M'-type YTaO₄; PBEsol; lowest optical phonon at the zone centre (negative if imaginary): 118.7 cm⁻¹; mean lattice thermal conductivity at 300 K: 6.336 W/(m K); mean lattice thermal conductivity at 300 K with a single isotope of each element: 6.339 W/(m K)
AgInTe2 [R3m]; vdW-DF-cx; lowest optical phonon at the zone centre (negative if imaginary): 26.03 cm⁻¹
TiPd₅Sb [P4/mmm, tetragonal]; HSE06; lowest optical phonon at the zone centre (negative if imaginary): 98.08 cm⁻¹
RuPd₃ [Pm-3m, cubic]; HISS+SOC; lowest optical phonon at the zone centre (negative if imaginary): 150.9 cm⁻¹
AgInZrSe3 [P21/m]; PET-OMat-S (machine-learned potential); lowest optical phonon at the zone centre (negative if imaginary): 26.89 cm⁻¹
CGeSi4 [Cm]; PET-OMat-S (machine-learned potential); lowest optical phonon at the zone centre (negative if imaginary): 124.6 cm⁻¹
IrSF [P3m1, trigonal]; SevenNet-l3i5+D3(BJ) (machine-learned potential); lowest optical phonon at the zone centre (negative if imaginary): 184.0 cm⁻¹
ZrAuCuAl [F-43m, cubic]; HISS; lowest optical phonon at the zone centre (negative if imaginary): 107.1 cm⁻¹
RbBeP [P63/mmc]; r2SCAN; lowest optical phonon at the zone centre (negative if imaginary): 59.18 cm⁻¹; mean lattice thermal conductivity at 300 K: 12.81 W/(m K); lattice thermal conductivity across the c axis at 300 K: 16.89 W/(m K); lattice thermal conductivity along the c axis at 300 K: 4.653 W/(m K); mean lattice thermal conductivity at 300 K with a single isotope of each element: 12.86 W/(m K)
LiSb₃O₄I₂ [Amm2, orthorhombic]; SevenNet-l3i5+D3(BJ) (machine-learned potential); lowest optical phonon at the zone centre (negative if imaginary): 48.84 cm⁻¹
V₅Pt₃ [P-4m2, tetragonal]; r2SCAN; lowest optical phonon at the zone centre (negative if imaginary): 79.25 cm⁻¹
GaAlBN₃ [Imm2, orthorhombic]; r2SCAN; lowest optical phonon at the zone centre (negative if imaginary): 209.0 cm⁻¹; mean lattice thermal conductivity at 300 K: 32.58 W/(m K); mean lattice thermal conductivity at 300 K with a single isotope of each element: 33.47 W/(m K)
Re₄S₃Se₅ [P3m1, trigonal]; r2SCAN+D3(BJ) (remark: doubtful: a missing or small moment may come from starting with too little spin, or none); lowest optical phonon at the zone centre (negative if imaginary): 17.29 cm⁻¹
LaSc2H3At6 [Cm], on the lattice of LaSc2F3At6; r2SCAN+D3(BJ); lowest optical phonon at the zone centre (negative if imaginary): -98.31 cm⁻¹
Na2Cu2SSe [Amm2]; r2SCAN+D3(BJ)-ATM; lowest optical phonon at the zone centre (negative if imaginary): 16.88 cm⁻¹; mean electronic relative permittivity: 5.778; long-wavelength refractive index (mean over directions): 2.404
Mg₅TiSn₂ [C222, orthorhombic]; r2SCAN; lowest optical phonon at the zone centre (negative if imaginary): 74.16 cm⁻¹
MnFe2Si [Fm-3m], +1.6% biaxial strain in the (110) plane; r2SCAN (remark: doubtful); lowest optical phonon at the zone centre (negative if imaginary): 209.5 cm⁻¹
CaSc₂Ni₃ [P4/mmm, tetragonal]; HSE06; lowest optical phonon at the zone centre (negative if imaginary): 70.72 cm⁻¹
open-framework Si (Si24), +1.6% uniaxial strain parallel to [010]; r2SCAN; lowest optical phonon at the zone centre (negative if imaginary): 59.94 cm⁻¹
NbNiAg [P6₃/mmc, hexagonal]; MACE-MPA-0 (machine-learned potential); lowest optical phonon at the zone centre (negative if imaginary): 51.22 cm⁻¹
TaNi₂In [Fm-3m, cubic]; PET-OMat-S (machine-learned potential); lowest optical phonon at the zone centre (negative if imaginary): 132.8 cm⁻¹
Nb₄S₃Se₅ [P3m1, trigonal], +2.4% uniaxial strain parallel to [1-100]; r2SCAN+D3(BJ); lowest optical phonon at the zone centre (negative if imaginary): 10.93 cm⁻¹
CuPbAsO₄ [P-1, triclinic], +1.5% biaxial strain parallel to (001), zero out-of-plane strain; r2SCAN; lowest optical phonon at the zone centre (negative if imaginary): 45.88 cm⁻¹; mean electronic relative permittivity: 4.189; long-wavelength refractive index (mean over directions): 2.047
ScPt₂In [I-4m2, tetragonal]; PBEsol; lowest optical phonon at the zone centre (negative if imaginary): 83.82 cm⁻¹; resistivity from phonons at 300 K (in the basal plane): 12.05 μΩ cm; resistivity from phonons at 300 K (along c): 19.74 μΩ cm; electron-phonon coupling constant λ: 0.242; electrons' mean free path at 300 K: 11.37 nm
K₂SrSnTe₄ [I-42m, tetragonal]; HSE06; lowest optical phonon at the zone centre (negative if imaginary): 48.74 cm⁻¹
TiNH [F-43m]; r2SCAN; lowest optical phonon at the zone centre (negative if imaginary): -75.17 cm⁻¹
Hf₅Pd [P4/mmm, tetragonal]; r2SCAN; lowest optical phonon at the zone centre (negative if imaginary): 52.86 cm⁻¹
Pt₄GeSi [P4/mmm, tetragonal]; PBEsol; lowest optical phonon at the zone centre (negative if imaginary): 76.09 cm⁻¹
VRuCu2 [P4/mmm]; LDA; lowest optical phonon at the zone centre (negative if imaginary): 167.8 cm⁻¹
CoB₂ [P6₃/mmc, hexagonal], lattice parameters set to RuB₂ values; HSE06; lowest optical phonon at the zone centre (negative if imaginary): 205.5 cm⁻¹
GaGeP [P3m1, trigonal]; PBEsol; lowest optical phonon at the zone centre (negative if imaginary): 60.97 cm⁻¹
CsKNa2Se2 [P4mm]; PBEsol; lowest optical phonon at the zone centre (negative if imaginary): 59.72 cm⁻¹; mean electronic relative permittivity: 4.128; mean lattice thermal conductivity at 300 K: 0.758 W/(m K); lattice thermal conductivity across the c axis at 300 K: 0.903 W/(m K); lattice thermal conductivity along the c axis at 300 K: 0.469 W/(m K); mean lattice thermal conductivity at 300 K with a single isotope of each element: 0.759 W/(m K)